Simulation summary

DFT (PBEsol) run on ScOCl (Pmmn) (remark: doubtful) finished: electron effective mass m* = 1.74 mₑ
WC run on hexagonal Al6Ga2Ru (#189) finished: average DOS within approximately ±0.2 eV of the Fermi level = 0.276 states/eV per atom
DFT (r2SCAN) run on Y2CuAgSe4 (C2/m), C2/m order with 100% unlike pairs finished: electron effective mass m* = 0.51 mₑ
DFT (PBEsol) run on rhombohedral AsLi3S3Te (#160) finished: density = 2.320 g/cc, average nearest-neighbor distance = 2.325 Å, lattice parameter a = 9.056 Å, cell parameter along the c axis = 9.662 Å, Li-site bond length averaged over the 4 nearest neighbours = 2.569 Å
MACE-MPA-0 (machine-learned potential) run on potarite (HgPd), [100], [001] shear strain component = +3% finished: minimum optical phonon frequency ω_min at the Γ point (imaginary modes negative) = 107.2 cm^-1
DFT (r2SCAN) run on trigonal IrMoO6Ru (#164), P-3m1 configuration, 0% heteroatomic pairs finished: enthalpy of formation = -1.2 eV per atom
hybrid DFT (HSE06) run on SrMg4Ge3 (P4/mmm) (remark: doubtful: it includes the strain energy of another functional's geometry) finished: enthalpy of formation = -0.4 eV per atom
hybrid DFT (HSE06) run on orthorhombic Ge6MoTi2 (#21), +0.5% isotropic strain within the (001) plane finished: average DOS within approximately ±0.2 eV of the Fermi level = 0.240 states/eV per atom, total energy per atom referenced to zero strain = 0.776 meV per atom, mean in-plane stress σ_∥ (positive = tensile) = 1.606 GPa
HSEsol run on rhombohedral AcBiCd2O6 (#146), -2.4% isotropic strain within the (0001) plane finished: theoretical E_g = 2.3 eV
optB86b-vdW run on monoclinic IrSSe3Sn (#6) finished: cell volume per atom = 22 Å³/atom
HSEsol run on LiN3 (R-3m), +1.12% shear strain between [0001] and [1-100] finished: theoretical minimum direct band gap = 5.381 eV
DFT (r2SCAN) run on tetragonal ordered Ba2Zn0.5Cd0.5 (#129) finished: average DOS within approximately ±0.4 eV of the Fermi level = 0.907 states/eV per atom